Task: estimate the r2SCAN ΔSCF result for a complex of Sn at a substitutional site and F at an interstitial site in Ge (at the measured lattice, charge -1, atom: Sn with 1 F at 2.33 Å and 4 Ge at 2.58 to 2.62 Å, part of the defect) (remark: such values missed their lab check, which had only other elements; one k-point can split like atoms by about 0.3 eV).
Answer: Sn 3d binding energy minus that of tin substituting for germanium in charge state 0 -0.33 eV, initial-state Sn 3d binding-energy shift with respect to the Sn_Ge defect with charge 0 -0.39 eV and Sn 3d XPS shift due to final-state effects (referenced to tin substituting for germanium in the 0 charge state) 0.06 eV

Q: What does HSE06 on r2SCAN geometries give for a Zn atom (bonded to 4 O at 1.87 to 2.12 Å) in a-InGaZnO4 (cooling rate 270 K/ps) (defect-free, melt-quenched sample 6) (remark: such values missed their lab check; a learned potential made the glass; the sign means little, as η is near 1)?
A: The electric quadrupole interaction constant C_Q(⁶⁷Zn) is -33.4 MHz.

Q: What does PBEsol give for 5-atom Ta nucleus on a substrate-free MoS2 monolayer with one S vacancy for every 16 top S sites (most stable configuration found, no reaction with the surface) (remark: the same calculation in r2SCAN+rVV10 missed its lab check; each separated part has a vacancy of its own; rests on an intact structure that is metastable against reacting with the surface)?
A: The energy gain per atom on clustering of isolated adatoms (positive if clustering is favorable) is -0.15 eV, the E_detach (one atom to an isolated adatom) is -0.38 eV and the energy to split into supported clusters of 3 and 2 atoms is 0.89 eV.

Q: What does PBEsol on HSE06 geometries give for a vacancy of N next to interstitial H in beta-Si3N4 (P63/m) (charge -3, spin 1/2, on the N site with 3 Si at a mean 1.74 Å, about Cs symmetry, nucleus: Si with 3 N at 1.83 Å and 1 Si at 2.38 Å, 2.38 Å from the atom with the most spin, mean of 2 alike)?
A: The atomic spin population (Voronoi partitioning) is 0.182 electrons.

Q: What does rev-vdW-DF2 give for Co–ligand bond scission in Co(CH3N(CH2)CH2CH2N(CH3)CH3)* forming Co* and CH3N(CH2)CH2CH2N(CH3)CH3* on CoSi2(111) with Si termination (remark: this method missed its lab check)?
A: The Ea from the adsorbed reactant is 0.98 eV.

Q: What does a collision-limit estimate on r2SCAN-D4//PBE0-D3(BJ) give for the gas-phase reaction Ti(NHtBu)(OMe)3 → Ti(OMe)3 + NHtBu (remark: not checked against measurements)?
A: The log10 of the upper limit to the high-pressure-limit rate constant (s⁻¹) at 200 °C is -14.0, the log10 of the upper limit to the high-pressure-limit rate constant (s⁻¹) at 300 °C is -7.8 and the log10 of the upper limit to the high-pressure-limit rate constant (s⁻¹) at 400 °C is -3.4.

Q: What does ωB97M-V/C-PCM//B3LYP-D4 give for the reaction in water in which ethaneperoxoic acid oxidizes the germanium cluster model GeH2(GeH3)-H at its Ge–H bond (3 additional explicit water molecules, 1 M etchant, single-step oxidation) (remark: this method missed its lab check; probably too high, as this functional overestimates saddles with a long O-O bond)?
A: The ΔG(separated reactants → TS) at 25 °C with Ge–O/H–O forming, Ge–H/O–O breaking and 2 H transferring is 145.7 kJ/mol.

Q: What does HSE06 give for extra O atom at an interstitial site near the amorphous HfO2/amorphous InGaZnO4 interface (0.5 Å into the amorphous HfO2 from interface 1, bonded to 1 O + 1 Zn at charge +2, bonded to 1 Hf + 1 In + 1 Zn at charge -2) (remark: one site in one model; the glass itself may hold the carrier; a broken-symmetry spin state; its depth differs with its charge; this method missed its lab check; includes rebonding)?
A: The vertical trap level ET − EV(a-InGaZnO4) for charge +2 → +1 is 1.82 eV, the relaxation energy after the vertical transition from charge +2 to +1 is 1.42 eV and the mass-weighted atomic displacement on charge capture or emission, ΔQ (+2/+1) is 4.2 amu^½ Å.